Within r2SCAN, Cu3 In1 S4 Ti1 (P21/m) is found to have an average volume per atom of 20.9 Å³ per atom.

Within r2SCAN, Al1 Cu1 Ti1 (Cmcm) is found to have an elastic stiffness constant C11 of 233 GPa, an elastic stiffness constant C12 of 115 GPa, an elastic stiffness constant C13 of 60.9 GPa, an elastic stiffness constant C22 of 175 GPa, an elastic stiffness constant C23 of 121 GPa and an elastic stiffness constant C33 of 214 GPa.

In1 Lu2 Ni2 (Cmmm) was studied in r2SCAN, where its density of states at the Fermi level equals 0.49 per eV per atom.

Ca1 Cu1 Ni1 Si2 (I-4m2) was studied in r2SCAN, where its worst-axis resistivity scaling figure of merit ρ_0 × λ equals 10.5 ×10⁻¹⁶ Ω m².